Gd-substituted wurtzite GaN (8.33% cation-site substitution), +1% biaxially strained (0001) film, disorder represented by a single Ga44Gd4N48 SQS, concerted polarization flip through the flat-layered hexagonal structure by DFT (PBEsol) (remark: the same calculation in r2SCAN+rVV10 missed its lab check; real films switch at far lower fields) → Ec,int from the path's maximum slope, forward direction 36.3 MV/cm, intrinsic coercive field from the maximum slope of the switching path, backward 36.3 MV/cm
polar o-ZrO2 with 3.12% of the cations replaced by Sn, unstressed, one Zr31SnO64 SQS, uniform polarization inversion, SA-type oxygen displacement across the cation planes, Pbcm structure on the path by DFT (r2SCAN) (remark: the same calculation in r2SCAN+rVV10 missed its lab check; real films switch at far lower fields) → Ec,int from the path's maximum slope, forward direction 14.4 MV/cm, intrinsic coercive field from the maximum slope of the switching path, backward 14.4 MV/cm
polar orthorhombic (Pca21) ZrO2 with Gd on 6.25% of the cation sites and compensating vacancies on 1.56% of the O sites, (001) film at +2% biaxial strain, one quasi-random Zr30Gd2O63 cell, uniform polarization reversal with oxygen crossing the cation planes, through Pbcm by DFT (r2SCAN) (remark: the same calculation in r2SCAN+rVV10 missed its lab check; real films switch at far lower fields) → Ec,int from the path's maximum slope, forward direction 16.1 MV/cm, intrinsic coercive field from the maximum slope of the switching path, backward 14.9 MV/cm
Lu-substituted wurtzite GaN (16.7% cation-site substitution), zero stress, one Ga40Lu8N48 SQS supercell, coherent switching path through the planar layered-hexagonal structure by DFT (LDA) (remark: the same calculation in r2SCAN+rVV10 missed its lab check; real films switch at far lower fields) → Ec,int from the path's maximum slope, forward direction 30.5 MV/cm, intrinsic coercive field from the maximum slope of the switching path, backward 30.5 MV/cm
Pca21-phase ZrO2 doped with 3.12% Al and 3.12% Gd (cation-site basis) and containing 1.56% compensating O vacancies (O-site basis), zero external stress, one special quasi-random Zr30AlGdO63 cell, domain-wall-free switching with interchange of the spacer and polar layers by DFT (LDA) (remark: the same calculation in r2SCAN+rVV10 missed its lab check; real films switch at far lower fields) → Ec,int from the path's maximum slope, forward direction 8.6 MV/cm, intrinsic coercive field from the maximum slope of the switching path, backward 6.2 MV/cm
polar orthorhombic (Pca21) HfO2 with Ce on 6.25% of the cation sites, (111) film at -3% biaxial strain, one quasi-random Hf30Ce2O64 cell, uniform polarization reversal with oxygen crossing the cation planes, through Pbcm by DFT (LDA) (remark: the same calculation in r2SCAN+rVV10 missed its lab check; real films switch at far lower fields) → Ec,int from the path's maximum slope, forward direction 18.5 MV/cm, intrinsic coercive field from the maximum slope of the switching path, backward 16.7 MV/cm
Sn-doped, O-deficient polar orthorhombic Pca2_1 ZrO2 with Sn on 3.12% of cation sites and uncompensated vacancies on 1.56% of O sites, zero external stress, one special quasi-random Zr31SnO63 cell, domain-wall-free switching with interchange of the spacer and polar layers by r²SCAN+rVV10 (remark: this method missed its lab check; real films switch at far lower fields) → Ec,int from the path's maximum slope, forward direction 8.8 MV/cm, intrinsic coercive field from the maximum slope of the switching path, backward 7.8 MV/cm
La-substituted wurtzite Al0.75Sc0.25N (16.7% cation-site substitution), -1% biaxially strained (0001) film, disorder represented by a single Al28Sc12La8N48 SQS, concerted polarization flip through the flat-layered hexagonal structure by r²SCAN+rVV10 (remark: this method missed its lab check; real films switch at far lower fields) → Ec,int from the path's maximum slope, forward direction 31.1 MV/cm, intrinsic coercive field from the maximum slope of the switching path, backward 34.1 MV/cm